A 2D form of ordered InSe0.5S0.5 in P-3m1 (1-layer) was studied in LDA, where its CBM effective mass equals 0.20 m_0.
Within PBE+D3(BJ), Zn6Se3Te2S in P1 is found to have a CBM effective mass of 0.08 m_0.
Hf2GeSiO8 in C2/m was studied in r2SCAN, where its CBM effective mass equals 0.43 m_0.
InGa2Al2Sb5 in R3m was studied in r2SCAN, where its CBM effective mass equals 0.03 m_0.
A sheet of 2H-SnS2 in P-3m1 (2 layers) was studied in optB86b-vdW, where its CBM effective mass equals 0.39 m_0.
Within PBE+D4, GaAl3PSb3 in Amm2 (remark: doubtful: the gap is so narrow that the bands may be inverted) is found to have a CBM effective mass of 0.18 m_0.
CdMg3SeTe2S in Pmm2 was studied in LDA, where its CBM effective mass equals 0.18 m_0.
Within PBE, Al6P2NAs3 in P31m is found to have a CBM effective mass of 0.17 m_0.
2H-molybdenum(IV) telluride was studied in GLLB-SC, where its CBM effective mass equals 0.53 m_0.
Ba2ZrPbO6 in I4/m was studied in LDA, where its CBM effective mass equals 0.37 m_0.
Within PBEsol, LiBaGaP2 in I-4m2 is found to have a CBM effective mass of 0.29 m_0.
A 2D form of Hg2Sb2Se5S was studied in PBEsol, where its CBM effective mass equals 0.16 m_0.